Simulation summary

| compound | case | functional | smallest Y-Cu spacing around the Y solute [Å] | net atomic charge of the Y solute (Bader) [e] | Voronoi volume of the Y solute [Å3] |
|---|---|---|---|---|---|
| Y at the Σ9 (221)[1-10] symmetric tilt grain boundary in fcc Cu | most stable site, one solute atom per 0.77 nm² | r2SCAN | 2.77 | 1.68 | 16.2 |